DFT results

Within PBEsol, tetragonal BaSnHf₂O₆ [P4/mmm, No. 123] is found to have a directional harmonic mean hole mass ⟨1/mh*⟩⁻¹ of 0.519 mₑ.
orthorhombic Cd₂Ge₂S₃Te [Pmmm, No. 47] was studied in PBEsol, where its E_f equals -0.28 eV per atom.